B2GP-PLYP-D3(BJ)//ωB97X-D3(BJ) run on the gas-phase dissociative ionization e⁻ + TaF5(NCMe) → TaF4(NCMe) + F⁺ + 2 e⁻, NCMe: acetonitrile (remark: not checked against measurements) finished: thermochemical threshold energy at 0 K = 23.65 eV
PBE0-D3(BJ)//ωB97X-D3(BJ) run on electron-attachment-induced cleavage of vapor-phase ZrCl3(NC4H8) into neutral ZrCl2(NC4H8) and the atomic chlorine anion, ligand: pyrrolidino (remark: not checked against measurements) finished: thermochemical threshold energy at 0 K = 1.46 eV
ωB97M-V//ωB97X-D3(BJ) run on the gas-phase dissociative ionization e⁻ + CF3OH → CF3 + OH⁺ + 2 e⁻, parent molecule: trifluoromethanol finished: thermochemical threshold energy at 0 K = 17.88 eV
ωB97M-V//ωB97X-D3(BJ) run on gas-phase dissociative electron attachment e⁻ + InH2(NMe2) → InH2 + NMe2⁻ (remark: not checked against measurements) finished: thermochemical threshold energy at 0 K = 2.23 eV
ωB97M-V//ωB97X-D3(BJ) run on gas-phase dissociative electron attachment e⁻ + GaMe(NH2)2 → GaMe(NH2)⁻ + NH2 (remark: not checked against measurements) finished: thermochemical threshold energy at 0 K = 2.70 eV
B2GP-PLYP-D3(BJ)//ωB97X-D3(BJ) run on the gas-phase dissociative ionization e⁻ + 4-MeOC6H4NH2 → C7H7O⁺ (SMILES COc1cc[c]cc1) + NH2 + 2 e⁻, parent molecule: 4-methoxyaniline (remark: this method's mean absolute error is over its lab check's limit; a ground state's spin is unsure) finished: thermochemical threshold energy at 0 K = 12.53 eV
PBE0-D3(BJ)//ωB97X-D3(BJ) run on gas-phase ion-pair formation e⁻ + Ga(acac) → Ga⁺ + acac⁻ + e⁻, acac: acetylacetonato (remark: not checked against measurements) finished: thermochemical threshold energy at 0 K = 7.60 eV
CCSD(T)//ωB97X-D3(BJ) run on gas-phase dissociative electron attachment e⁻ + tBuSH → (CH3)2CSH⁻ + CH3, parent molecule: tert-butanethiol (remark: not checked against measurements) finished: thermochemical threshold energy at 0 K = 2.92 eV
r²SCAN-D4//ωB97X-D3(BJ) run on gas-phase dissociative electron attachment e⁻ + Al(nPr)Cl → AlCl⁻ + nPr (remark: not checked against measurements) finished: thermochemical threshold energy at 0 K = 1.07 eV
r²SCAN-D4//ωB97X-D3(BJ) run on the gas-phase dissociative electron attachment e⁻ + WOCl4(SMe2) → WCl4(SMe2)⁻ + O (remark: not checked against measurements) finished: thermochemical threshold energy at 0 K = 4.11 eV
CCSD(T)//ωB97X-D3(BJ) run on electron-attachment-induced cleavage of vapor-phase TaBr4 into neutral TaBr3 and the atomic bromine anion (remark: not checked against measurements; a ground state's spin is unsure) finished: thermochemical threshold energy at 0 K = 0.51 eV
PBE0-D3(BJ)//ωB97X-D3(BJ) run on gas-phase ion-pair formation e⁻ + SiH2(vinyl) → SiH2⁻ + C2H3⁺ + e⁻ (remark: not checked against measurements) finished: thermochemical threshold energy at 0 K = 10.81 eV